Calculated properties

compound & space group & case & theory & remark & ⁹¹Zr nuclear quadrupole coupling constant (NQCC) [MHz] \\
\hline
monoclinic ZrO$_{2}$ & - & chromium at the zirconium position, charge -2, spin 2, about C1 symmetry, nucleus: Zr with 7 O at 2.05 to 2.32 Å, 3.52 Å from the atom with the most spin & r2SCAN on HSE06 geometries & not checked against measurements & 22.7 \\
HfZrO4 & Pc & Ga on Hf's site next to Ti on Hf's site, polar orthorhombic phase, Hf and Zr in alternate (001) planes, charge 0, spin 1/2, about C1 symmetry, nucleus: Zr with 7 O at 2.03 to 2.25 Å, 2.18 Å from the atom with the most spin & r2SCAN on HSE06 geometries & not checked against measurements; a lower, rearranged state exists & -23.5 \\